Simulation summary

rhombohedral MnO₂ [R3̄m] was studied in r2SCAN+U+rVV10, where its other spins edge below the valence band top equals 0.19 eV and its other spins edge above the conduction band bottom equals 0.63 eV.

Ba2MnB6O12 [R-3] was studied in r2SCAN+U, where its other spins edge below the valence band top equals 1.74 eV and its other spins edge above the conduction band bottom equals 0.10 eV.